Computed values

HSE06 predicts that the (010) surface of InGa2P2Sb in Cm (6.2 Å film) has an electron affinity χ of 4.54 eV.

r²SCAN gives Ga2Al3BSb4As2 in Cm a hole effective mass (harmonic mean over directions) of 0.157 m0 and an alloy formation enthalpy from the Cm parent compounds Ga2Al3BAs6 and Ga2Al3BSb6 of 26.96 meV/atom.

HISS predicts that the (110) facet of cubic Ta2VFe in No. 225 (10.8 Å film) (remark: doubtful: it includes the strain energy of another functional's geometry) has a surface energy of 2.88 J/m².

PBEsol+SOC predicts that a Na atom occupying an Al lattice site (site 1 of 2) in monoclinic SrAl4O7 in No. 15 (1 in 8) has a calculated width of the largest electronic gap close to EF of 3.449 eV and a calculated HOMO-LUMO gap of 0.270 eV. Measurements on SrAl4O7 (C2/c) find an optical gap of 5.11 eV (powder, doped with 15% Dy3+, combustion synthesis, UV absorption).

PBEsol gives a neutral Co vacancy (site 2 of 4) in hexagonal Co7Ge4 in No. 187 (33-atom cell) an average outward breathing displacement of the defect's nearest neighbours of -0.029 angstrom and a max. displacement of host atoms of 0.319 angstrom.

optB88-vdW predicts that cubic inverse perovskite Ca3GeO has a calculated HOMO-LUMO gap of 0.000 eV.

optB88-vdW gives TiPtTe4 in P-3m1 a mean density of states in a window of roughly ±0.4 eV centred on EF of 0.523 states/eV per atom.

HSE06 predicts that orthorhombic La4Au3Pb in No. 25 has a mean density of states in a window of roughly ±0.4 eV centred on EF of 0.767 states/eV per atom.

r2SCAN+D3(BJ) gives a neutral Ba vacancy in tetragonal Ba2CuWO6 in No. 139 (30-atom cell, from the pure elements) (remark: doubtful: it includes the strain energy of another functional's geometry) an E_form of 9.52 eV.

PBEsol gives the (10-10) surface of YNi2CuGa4 in R-3m (5.8 Å film) (remark: doubtful: the cells may differ in a second way, such as a distortion that only some of them made, so their differences needn't come from the stated change) a surface energy of 1.55 J/m².

r2SCAN+SOC gives the (010) surface of MgYRh in Pnma (8.1 Å film) a surface energy of 1.25 J/m².

HSE06 gives In3GaP2Sb2 in R3m a mean density of states in a window of roughly ±0.4 eV centred on EF of 0.024 states/eV per atom.

LDA predicts that a neutral P-on-In antisite (next to 3 P and 1 Sb) in trigonal In2GaPSb2 in No. 156 (24-atom cell, from the pure elements) (remark: doubtful: it includes the strain energy of another functional's geometry) has an E_form of 2.19 eV.

optB88-vdW gives a free-standing 2D crystal of monoclinic HfTeSe4 in No. 12 (1 layer) a cleavage energy Ecl of 0.37 J/m².

r2SCAN+SOC gives the (100) facet of monoclinic WTaAs3 in No. 12 (11.0 Å film) a calculated electronic band gap of 0.00 eV.

MACE-MPA-0 (machine-learned potential) gives a neutral Ni vacancy (site 1 of 5) in MoFeNi14 in P4/mmm (32-atom cell, from the pure elements) an E_form of 1.31 eV.

HSE06 predicts that a slab model of the (100) surface of Y5P4S (about 9 Å thick ({310} on the underlying cubic axes), with La for the outermost Y) has a mean density of states in a window of roughly ±0.2 eV centred on EF of 0.188 states/eV per atom.

HSE06+D3(BJ) predicts that a free-standing 2D crystal of tetragonal ZrTe in No. 129 (1 layer) (remark: doubtful: it includes the strain energy of another functional's geometry) has a ΔHf of -0.82 eV/atom.

rVV10 predicts that a Ta atom occupying a Ti lattice site in monoclinic TiSe2 in No. 12 (1 in 12) has a mean density of states in a window of roughly ±0.4 eV centred on EF of 0.421 states/eV per atom.

r²SCAN gives a neutral Ge vacancy in a sheet of Ge2PtS2Te2 (35-atom cell) a thickness d from the bottommost to the topmost atom of 6.160 angstrom, an average outward breathing displacement of the defect's nearest neighbours of 0.040 angstrom and a max. displacement of host atoms of 0.751 angstrom.

PBEsol gives a neutral Al vacancy (next to 9 Al and 3 Ga) in rhombohedral Ag3Ga2Al6 in No. 166 (44-atom cell) a mean density of states in a window of roughly ±0.4 eV centred on EF of 0.343 states/eV per atom.

BEEF-vdW gives the (100) facet of tetragonal Zr2Ge in No. 129 (9.8 Å film) a mean density of states in a window of roughly ±0.2 eV centred on EF of 1.171 states/eV per atom.

MS-PBEl gives tetragonal ordered Ba2As0.5P0.5 in No. 123 a mean density of states in a window of roughly ±0.2 eV centred on EF of 0.590 states/eV per atom.

HSE06 gives neutral interstitial Ba in tetragonal BaSr3Pd in No. 107 (25-atom cell, from the pure elements) (remark: doubtful: it includes the strain energy of another functional's geometry) an E_form of 1.76 eV.